compound, case, functional, remark, "Ba segregation energy relative to the film center, negative if favourable [eV per Ba]"
isolated slab with 6 metal-atom layers built from bulk P42/nmc Hf0.5Zr0.5O2 in the (101) orientation, "indexed on a 3.6 × 3.6 × 5.2 Å cell, Hf and Zr in alternate planes, bare, doped with 1 Ba for Hf and 1 O vacancy per 45 Å² cell, dopants in the second cation layer", r²SCAN on r²SCAN+rVV10 geometries, the same calculation in r2SCAN+rVV10 missed its lab check; the doped film is only metastable; includes the doped film's leaving its phase with the dopants in the middle, -0.109